First-principles data

We ran rev-vdW-DF2 on BiTaSe$_4$ (C2/m, no. 12) and found that its electronic density of states near the Fermi level (within about 0.2 eV) is 0.203 states/eV per atom.
We ran r2SCAN on RuIr$_6$Ag$_3$ (P3m1, no. 156) and found that its electronic density of states near the Fermi level (within about 0.2 eV) is 0.805 states/eV per atom.
We ran HSE06 on NbAu5 (Cmmm) (+2% biaxial strain in the (001) plane, other dimensions held) and found that its electronic density of states near the Fermi level (within about 0.2 eV) is 0.577 states/eV per atom, its ΔE vs. the undeformed cell is 12.95 meV atom⁻¹ and its mean in-plane stress σ$_∥$ (positive = tensile) is 5.608 GPa.
When YAg2Ga2 (I4/mmm) (on the lattice of YAg2Si2) is calculated with LDA, the electronic density of states near the Fermi level (within about 0.2 eV) is 0.569 states/eV per atom.
When Mg7Ga (P-6m2) is calculated with SCAN, the electronic density of states near the Fermi level (within about 0.2 eV) is 0.398 states/eV per atom.
We ran HSE06 on TaCo2Ni (I-4m2) (+1.5% shear strain between [100] and [001]) and found that its electronic density of states near the Fermi level (within about 0.2 eV) is 0.328 states/eV per atom, its spin polarization near the Fermi level is -16.22 %, its largest local spin magnetic moment μ$_{spin}$ is 2.006 Bohr magnetons, its ΔE vs. the undeformed cell is 1.168 meV atom⁻¹ and its shear stress component is 1.964 GPa.
When Au$_2$Ag$_6$Sb (Immm, no. 71) is calculated with PBEsol (remark: doubtful), the electronic density of states near the Fermi level (within about 0.2 eV) is 0.248 states/eV per atom.
We ran r2SCAN on TiRu$_2$Al$_5$ (Cm, no. 8) and found that its electronic density of states near the Fermi level (within about 0.2 eV) is 0.533 states/eV per atom.
When WRh$_3$ (Pm$\bar{3}$m, no. 221) is calculated with r2SCAN, the electronic density of states near the Fermi level (within about 0.2 eV) is 0.671 states/eV per atom, the mean Fermi speed is 4.134 10⁵ m/s, the Hill shear modulus is 169.2 GPa, the Young's modulus (Voigt–Reuss–Hill average) is 429.8 GPa, the energy difference ΔE with respect to the P63/mmc phase is 55.13 meV atom⁻¹ and the ν$_{VRH}$ is 0.270.
We ran HSE03 on Ni2CuSn (Fm-3m) (+3% uniaxial strain along [110]) and found that its electronic density of states near the Fermi level (within about 0.2 eV) is 0.413 states/eV per atom, its mean Fermi speed is 8.059 10⁵ m/s, its ΔE vs. the undeformed cell is 2.681 meV atom⁻¹ and its σ (uniaxial, tension positive) is 1.782 GPa.
We ran r2SCAN+SOC on PuRh$_3$ (Pm$\bar{3}$m, no. 221) ((111) in-plane biaxial strain of +3.6%, no out-of-plane cell relaxation) and found that its electronic density of states near the Fermi level (within about 0.2 eV) is 2.842 states/eV per atom, its mean Fermi speed is 1.137 10⁵ m/s, its ΔE vs. the undeformed cell is 55.01 meV atom⁻¹ and its mean in-plane stress σ$_∥$ (positive = tensile) is 13.92 GPa.
When La$_3$YIn$_4$ (P4/mmm, no. 123) (uniaxial [100] strain of +3%) is calculated with OFR2, the electronic density of states near the Fermi level (within about 0.2 eV) is 0.559 states/eV per atom.
We ran LDA on TaSe$_2$ (R$\bar{3}$m, no. 166) ((0001) in-plane biaxial strain of +1.6%, no out-of-plane cell relaxation) and found that its electronic density of states near the Fermi level (within about 0.2 eV) is 0.621 states/eV per atom and its mean Fermi speed is 4.371 10⁵ m/s.
We ran r2SCAN on Eu$_2$Pd$_2$Ag (C2/c, no. 15) and found that its electronic density of states near the Fermi level (within about 0.2 eV) is 1.558 states/eV per atom, its spin polarization near the Fermi level is 83.69 %, its Hill shear modulus is 22.21 GPa, its Young's modulus (Voigt–Reuss–Hill average) is 59.70 GPa, its largest local spin magnetic moment μ$_{spin}$ is 6.874 Bohr magnetons and its ν$_{VRH}$ is 0.344.
We ran TM on Mn2C (P63/mmc) (on the lattice of Mn2N) and found that its electronic density of states near the Fermi level (within about 0.2 eV) is 0.499 states/eV per atom.
We ran WC on Mn$_3$FeZn$_2$Al$_2$ (Fmmm, no. 69) and found that its electronic density of states near the Fermi level (within about 0.2 eV) is 0.564 states/eV per atom, its spin polarization near the Fermi level is -39.95 % and its largest local spin magnetic moment μ$_{spin}$ is 2.572 Bohr magnetons.
When V$_2$O$_3$ (C2/m, no. 12) is calculated with LDA, the electronic density of states near the Fermi level (within about 0.2 eV) is 0.693 states/eV per atom.
We ran optB88-vdW on CuZnInO$_3$ (P3m1, no. 156) and found that its electronic density of states near the Fermi level (within about 0.2 eV) is 0.756 states/eV per atom.
When Zr$_2$Nb$_2$CN (P3m1, no. 156) is calculated with r2SCAN, the electronic density of states near the Fermi level (within about 0.2 eV) is 0.628 states/eV per atom.
We ran r2SCAN on FeCo$_3$Pd$_3$ (Imm2, no. 44) (under an applied pressure of 12 GPa) (remark: doubtful: the cell's symmetry or starting geometry may have kept it from a lower structure) and found that its electronic density of states near the Fermi level (within about 0.2 eV) is 0.640 states/eV per atom, its spin polarization near the Fermi level is -61.32 % and its largest local spin magnetic moment μ$_{spin}$ is 3.088 Bohr magnetons.
We ran rMS-RPBEl on Cr$_2$FeGaN (P4/mmm, no. 123) ((001) biaxial strain, ε = -1.2%) and found that its electronic density of states near the Fermi level (within about 0.2 eV) is 0.600 states/eV per atom, its spin polarization near the Fermi level is -29.20 % and its largest local spin magnetic moment μ$_{spin}$ is 1.712 Bohr magnetons.
We ran TPSS on CaAgTe$_2$ (P4/mmm, no. 123) (at the lattice parameters of CaAgSe$_2$) and found that its electronic density of states near the Fermi level (within about 0.2 eV) is 0.406 states/eV per atom and its mean Fermi speed is 5.986 10⁵ m/s.
We ran r2SCAN on Sc$_4$Co$_2$NiZn (R$\bar{3}$m, no. 166) and found that its electronic density of states near the Fermi level (within about 0.2 eV) is 0.661 states/eV per atom.
We ran LDA on TiAuAg (I4mm, no. 107) and found that its electronic density of states near the Fermi level (within about 0.2 eV) is 0.753 states/eV per atom, its mean Fermi speed is 1.432 10⁵ m/s and its largest local spin magnetic moment μ$_{spin}$ is 0.000 Bohr magnetons.
We ran r2SCAN-L on ZrMoSe4 (Cm) and found that its electronic density of states near the Fermi level (within about 0.2 eV) is 0.566 states/eV per atom.
When L12 TiPt$_3$ (Pm$\bar{3}$m, no. 221) (uniaxial [110] strain of -1%) is calculated with PBEsol+D3(BJ) (remark: doubtful), the electronic density of states near the Fermi level (within about 0.2 eV) is 0.454 states/eV per atom and the mean Fermi speed is 2.545 10⁵ m/s.
When Nb$_8$Re (I4/mmm, no. 139) is calculated with HSE06, the electronic density of states near the Fermi level (within about 0.2 eV) is 0.932 states/eV per atom.
We ran PBEsol on ordered CaIn$_{0.5}$Ga$_{0.5}$N (P4mm, no. 99) and found that its electronic density of states near the Fermi level (within about 0.2 eV) is 0.140 states/eV per atom.
When Fe6Si (R-3m) (no spin) is calculated with rSCAN, the electronic density of states near the Fermi level (within about 0.2 eV) is 2.473 states/eV per atom.
We ran r2SCAN on TiCoCu (I4mm, no. 107) ((001) biaxial strain, ε = +2.4%) and found that its electronic density of states near the Fermi level (within about 0.2 eV) is 0.689 states/eV per atom, its mean Fermi speed is 2.381 10⁵ m/s, its spin polarization near the Fermi level is -49.77 %, its largest local spin magnetic moment μ$_{spin}$ is 1.307 Bohr magnetons, its ΔE vs. the undeformed cell is 10.89 meV atom⁻¹ and its mean in-plane stress σ$_∥$ (positive = tensile) is 5.672 GPa.
We ran PBEsol on Nb (Pm-3n) and found that its electronic density of states near the Fermi level (within about 0.2 eV) is 1.441 states/eV per atom, its Hill shear modulus is 3.34 GPa, its Young's modulus (Voigt–Reuss–Hill average) is 9.94 GPa, its C$_{11}$ is 195.9 GPa, its C$_{12}$ is 168.2 GPa and its C$_{44}$ is 0.50 GPa. Experimentally, Nb (Im-3m) has a Young's modulus of 103.07 GPa (298 K, quasi-isotropic). Experimentally, Nb (bcc, Im-3m) has a shear modulus of 37.5 GPa.
When Ta5Mo2 (C2/m) is calculated with HSE06, the electronic density of states near the Fermi level (within about 0.2 eV) is 0.681 states/eV per atom, the Hill shear modulus is 88.60 GPa, the Young's modulus (Voigt–Reuss–Hill average) is 234.7 GPa, the ν$_{VRH}$ is 0.325, the polycrystalline P-wave velocity is 4.753 km/s and the transverse wave speed c$_T$ in a polycrystalline solid is 2.423 km/s.